Crystal	Space group	Case	Theory	Remark	Result
LiTbS2	R-3m	(0001) surface	DFT (r2SCAN)	may be polar	γ_surf 1.29 J m⁻²
anti-Th3P4-type Tb4Bi3	-	-	r²SCAN+rVV10	-	fully quasi-harmonic mean linear thermal expansivity at T = 300 K computed with r2SCAN 13.3 ppm/°C; absolute ratio of negative- to positive-Grüneisen mode contributions to thermal expansion at 300 K, calculated with vdW-corrected r²SCAN 0.00 %; thermal pressure coefficient in the high-temperature limit from dispersion-corrected r2SCAN 2.33 MPa/K